Crystal, Space group, Case, Method, D(E) averaged from about 0.2 eV below to about 0.2 eV above EF [states/eV per atom]
WNb, Amm2, "(010)-oriented surface, t_film = 9.6 Å", DFT-HSE06, 0.753